Computed values

We ran DFT (r2SCAN) on an O atom (bonded to 3 In; 3.11 Å from the defect) at an O vacancy holding one H (charge +1; as H on metal; the missing O was bonded to 2 In and 1 Zn; nearest metals In at 1.7 Å, In at 2.4 Å, Ga at 3.1 Å, Zn at 3.3 Å and In at 3.6 Å) in amorphous InGaZnO4 with a low mass density of 4.75 g cm⁻³ (remark: not checked against measurements; a learned potential made the glass; without the cell's charged background, about 0.2 eV higher per unit of positive charge; with the core hole its sign may differ) and found that its initial-state O 1s binding energy relative to the average for oxygen in the defect-free film is 0.03 eV and its ΔEB(O 1s, initial state) with respect to the same site in the defect-free cell is 0.00 eV. When an O atom (bonded to 1 In, 1 Ga and 2 Zn; 3.81 Å from the defect) at interstitial H (charge -1; as a hydroxyl; nearest metals Zn at 2.3 Å, Zn at 2.5 Å, Zn at 2.7 Å, In at 2.7 Å and In at 2.8 Å) in a-InGaZnO (In:Ga:Zn = 4:2:3) is calculated with DFT (r2SCAN) (remark: not checked against measurements; a learned potential made the glass; it may ionize in a larger cell; metals trap two of the electrons, and in HSE06 such forms are almost never as stable as charge +1; without the cell's charged background, about 0.2 eV higher per unit of positive charge; with the core hole its sign may differ), the initial-state O 1s binding energy relative to the average for oxygen in the defect-free film is 1.07 eV and the ΔEB(O 1s, initial state) with respect to the same site in the defect-free cell is 0.22 eV.